DFT results

| crystal | system | functional | remark | result |
|---|---|---|---|---|
| clean Mo(110) | bis(ethylcyclopentadienyl)ruthenium adsorbed on a full inhibitor layer of (dimethylamino)trimethylsilane (bound by SiMe3(NMe2) → SiC5H14N* + ½ H2; 2.0 per nm²), less one molecule per cell,, supercell area of 1.54 nm² | transition-state theory on rev-vdW-DF2//r2SCAN+rVV10 | not checked against measurements; with estimated vibrations | Ea(molecular desorption, 250 °C) in the Arrhenius rate law 2.70 eV; log10[k_des,mol (s⁻¹)] at 150 °C -13.8; log10[k_des,mol (s⁻¹)] at 250 °C -7.6; log10[k_des,mol (s⁻¹)] at 350 °C -3.5 |
| H-terminated Si(100)-(2×1) (one H per dimer atom) | Ga atom (in C2H6Ga; bonded to 2 C, and to Si of the surface) of reacted GaMe3 (split into C2H6Ga (on Si) and CH3 (on Si)), surface concentration Γ = 0.85 nm⁻² | r2SCAN on r2SCAN+rVV10 geometries | other products may be lower | Q_Bader of Ga (ground state) 0.96 e; QTAIM charge of Ga in the presence of the core hole, including the hole's charge 0.91 e; adsorbate's uptake of Bader electrons in response to core ionisation (overstates the charge transfer) 0.68 |
| a Si dangling bond (backed by three O) with added H near the interface of SiO2 on Si0.75Ge0.25(110) strained to Si | 4.3 Å into the amorphous SiO2 from interface 2 | r²SCAN | one site in one model; a lower structure may be missing; the same calculation in HSE06 missed its lab check | H binding energy at fixed charge state q = 0 (free-atom reference, positive = bound) 4.25 eV; binding energy with respect to free atomic hydrogen (positive if favorable) for a Fermi level at the Si0.75Ge0.25 valence band edge 3.96 eV; H removal energy referenced to the free atom at EF = (Ec + Ev)/2 of Si0.75Ge0.25 (positive if bound) 4.24 eV; H binding energy relative to the gas-phase atom (positive when bound, electron chemical potential at the Si0.75Ge0.25 CBM) 4.25 eV |
| gaseous FeOF2 | name: difluorooxoiron | ωB97M-V//ωB97X-D3(BJ) | not checked against measurements | vertical first electron affinity 3.25 eV |